Simulation summary

| formula | symmetry | functional | formation energy [eV per atom] |
|---|---|---|---|
| Nb4W2CoAl | R-3m | MACE-MPA-0 (machine-learned potential) | -0.04 |